Simulation summary

compound & space group & case & functional & remark & isotropic ⁹¹Zr hyperfine coupling a [MHz] \\
\hline
monoclinic ZrO2 & P21/c & Al on Zr's site next to interstitial F, charge -1, spin 1/2, about C1 symmetry, nucleus: Zr with 7 O at 2.09 to 2.29 Å and 1 F at 2.15 Å, 2.21 Å from the atom with the most spin & PBEsol on HSE06 geometries & this charge is never the stable one; the isotropic part is numerically unsure by about 3 MHz; the isotropic part lacks core polarization & 9.39 \\